DFT results

DFT-PBEsol predicts that rhombohedral GaLaO3 [R-3c, #167] (+1.2% (0001) biaxial strain) has a ΔE vs. the undeformed cell of 3.829 meV/atom and a half-trace of the in-plane stress tensor (compression negative) of 4.314 GPa.

DFT-r2SCAN gives ordered Ga0.5Al0.5N [P-4m2, #115] (+1.6% (001) biaxial strain) a ΔE vs. the undeformed cell of 4.529 meV/atom and a half-trace of the in-plane stress tensor (compression negative) of 4.196 GPa.